Computed values

PW6B95-D3(BJ)//ωB97X-D3(BJ) predicts that the product complex of the gas-phase silylation Ir(EtCp)(CO)2 + SiH4 → Ir(SiH3)(CO)2 + EtCpH (singlet; EtCpH: 1-ethylcyclopentadiene) (remark: not checked against measurements) has an enthalpy change from the free reactants at 298 K of -18.2 kJ/mol.
PBE0-D3(BJ)//ωB97X-D3(BJ) predicts that the product complex of the gas-phase silylation NbH3Cp2 + SiH4 → NbH3(SiH3)Cp + CpH (singlet) (remark: not checked against measurements) has an enthalpy change from the free reactants at 298 K of 41.4 kJ/mol.
r2SCAN-D4//ωB97X-D3(BJ) gives the reactant complex of the gas-phase abstraction Ta(CH3O)5 + O → Ta(CH3O)4(HCHO) + OH (triplet) (remark: not checked against measurements) an enthalpy change from the free reactants at 298 K of -117.4 kJ/mol.
PW6B95-D3(BJ)//ωB97X-D3(BJ) predicts that the reactant complex of the gas-phase oxidative addition Rh(CH2CHCH2)(CO) + SiHCl3 → RhH(CH2CHCH2)(SiCl3)(CO) (singlet) (remark: not checked against measurements) has an enthalpy change from the free reactants at 298 K of -101.6 kJ/mol.